1. Ba2TbNbO6 [I4/m]: DFT-r2SCAN EFG tensor eigenvalue Vzz for Ba -4.42 ×10²¹ V/m², electric field gradient asymmetry η at the barium nucleus 0.00, Ba quadrupolar coupling magnitude 25.2 MHz, highest pure quadrupole resonance frequency of barium 12.6 MHz, EFG tensor eigenvalue Vzz for Nb 0.198 ×10²¹ V/m², electric field gradient asymmetry η at the niobium nucleus 0.00
2. triclinic MnBr2F8 [P-1]: r2SCAN+rVV10 saturation magnetization 0.37 T
3. orthorhombic GaPdLaCa [Amm2]: DFT-r2SCAN resistivity–mean free path product along the worst axis 21.7 ×10⁻¹⁶ Ω m²
4. hexagonal Ag3Ni2La [P6/mmm]: DFT-r2SCAN resistivity–mean free path product along the worst axis 24.1 ×10⁻¹⁶ Ω m²
5. hexagonal ZnCu3Mg2 [P6_3/mmc]: DFT-r2SCAN ⟨q_Bader⟩(Mg) 1.56 e, ⟨q_Bader⟩(Cu) -0.87 e, ⟨q_Bader⟩(Zn) -0.50 e
6. monoclinic TaZr2 [Cm]: DFT-r2SCAN optical absorption per unit volume of a small spherical particle in water between 400 and 700 nm 17 μm²/μm³, optical absorption per unit volume of a small spherical particle in water between 700 and 1350 nm 4.0 μm²/μm³
7. rhombohedral HfBa2P2N6 [R-3m]: DFT-r2SCAN calculated lowest direct energy gap with spin–orbit effects 1.59 eV
8. tetragonal Pd12ScY3 [P4/mmm]: DFT-r2SCAN unscreened plasma energy of the conduction electrons 4.46 eV, lowest plasmon frequency 9.46 eV, solar absorptivity of the opaque material 50 %, VLT (10 nm film) 17 %, hyperbolic window width 0.00 eV, average interband contribution to Im(ε) in the 800–2500 nm range 6.4
9. orthorhombic Rb2BiI5O15 [Aem2]: DFT-r2SCAN first-neighbor distance r(I–O) 1.80 Å, first-neighbor distance r(Bi–O) 2.38 Å, first-neighbor distance r(Rb–O) 2.83 Å
10. orthorhombic InTi3O [Imma]: DFT-r2SCAN Ti 3d partial density of states at the Fermi level per eV per Ti atom 0.55, In 5s partial density of states at the Fermi level per eV per In atom 0.018, In 5p partial density of states at the Fermi level per eV per In atom 0.14, O 2p partial density of states at the Fermi level per eV per O atom 0.042
11. Mn2Rh3In [Cmmm]: DFT-r2SCAN largest sphere-integrated spin magnetic moment 3.96 Bohr magnetons
12. monoclinic Bi2Ag5F12 [C2/m]: DFT-r2SCAN electron effective mass mn* (density of states) 4.9 m_0, effective density of states at the conduction band edge at 300 K 2.7e+20 cm⁻³, splitting between the lowest CB and the next like-spin CB 0.84 eV, separation between the spin-up and spin-down conduction band minima 0.89 eV, hole effective mass 5.0 m_0, density of states effective mass of holes 6.7 m_0
13. rhombohedral Mn2Fr3I8 [R-3m]: r2SCAN+U+rVV10 electronic density of states N(EF) with SO coupling 0.41 per eV per atom
14. AgCuPd2F8 [C2/m]: r2SCAN+U resistivity–mean free path product along the worst axis 103 ×10⁻¹⁶ Ω m², transport spin polarisation 100 %
15. hexagonal ordered Sr0.5Ca0.5Ni2Ge [P-6m2]: DFT-r2SCAN electronic DOS at the Fermi energy 0.55 per eV per atom
16. monoclinic NiMoO4·H2O [C2/c]: r2SCAN+U electron effective mass me* along the b direction 2.2 m_0, electron eff. mass (9° off the (100) normal) 3.4 m_0, electron m* at 9° relative to the c axis 5.7 m_0